crystal, symmetry, case, theory, result
CsCl-type AgCd, -, "(1 1 0) surface, 7.0 Å thick", r2SCAN, mean distance to the closest neighbouring atom 2.898 Å; film thickness (nucleus to nucleus) 5.066 Å; shortest interatomic distance d_min 2.891 Å
Sr2La2CoTe2O12, "R-3, No. 148", -, HSE06, mean distance to the closest neighbouring atom 2.049 Å; unit-cell edge length c 27.01 Å; average distance between Sr and its 6 nearest neighbours 2.582 Å
Fe3CoPtNi, "P4mm, No. 99", "(1 1 0) surface, 5.6 Å thick", PBEsol, mean distance to the closest neighbouring atom 2.426 Å; film thickness (nucleus to nucleus) 3.975 Å; shortest interatomic distance d_min 2.316 Å
R-niobium pentoxide, -, "(0 1 0) surface, 3.8 Å thick", HSE06, mean distance to the closest neighbouring atom 1.819 Å; film thickness (nucleus to nucleus) 2.153 Å; shortest interatomic distance d_min 1.805 Å